r2SCAN+rVV10 run on bare (10-10) face of AlN, surface N atom (bonded to 3 Al, and to C of the adsorbate; level with the adsorbate-free surface's top heavy atom) beside reacted W(CO)6 (split into C6O5W (on Al and N) and O (on Al)), coverage = 1.08/nm2 (remark: other products may be lower) finished: minimum bond distance r_min(N–Al) = 1.91 angstrom, max. N-Al bond distance = 1.98 angstrom, N–C bond length to the adsorbate = 1.40 angstrom